Calculations on InAlSe2 [Cc] with GGA-PBEsol yield a bulk modulus of 27 GPa.

With GGA-PBEsol, we obtain for TiTa5W6 [Immm] a bulk modulus of 251 GPa.

With GFN1-xTB (tight binding), we obtain for Ga6P5As [C2] a bulk modulus of 67 GPa.

Calculations on HgInTeI [P3m1] with MACE-MPA-0+D3(BJ) (machine-learned potential) yield a bulk modulus of 17 GPa.

With GGA-PBEsol, we obtain for Fe4Co2SnSi [P-4m2] a bulk modulus of 215 GPa.

Calculations on Nb4CoIr3Pb4 [P-43m] with SevenNet-0 (machine-learned potential) yield a bulk modulus of 140 GPa.

Calculations on In6Ga4As3P5Sb2 [Cm] with SevenNet-l3i5+D3(BJ) (machine-learned potential) yield a bulk modulus of 57 GPa.

Calculations on Sc4Pd4SnPb [P4/m] with SevenNet-0 (machine-learned potential) yield a bulk modulus of 100 GPa.

Calculations on MnB3 [C2/m] with GGA-PBEsol yield a bulk modulus of 278 GPa.

With PET-MAD-S 1.6 (machine-learned potential), we obtain for Sc2AlIn3Te8 [C2/m] a bulk modulus of 42 GPa.

With PET-OMAD-S (machine-learned potential), we obtain for Sr4Zn2N2AsP [Pm] a bulk modulus of 55 GPa.

With r2SCAN meta-GGA, we obtain for SrAuP [Cmc2_1] a bulk modulus of 45 GPa.

Calculations on Mo12Sn3Pb [Fm-3] with PET-OMat-S (machine-learned potential) yield a bulk modulus of 203 GPa.

With PET-MAD-S 1.6 (machine-learned potential), we obtain for Mg2ZrAgAuGa2 [P2/m] a bulk modulus of 86 GPa.

Calculations on Sn5Se5S [C2/m] with GGA-PBEsol yield a bulk modulus of 49 GPa.

Calculations on Cd5Hg7S10Se2 [Pm] with PET-OMAD-S (machine-learned potential) yield a bulk modulus of 58 GPa.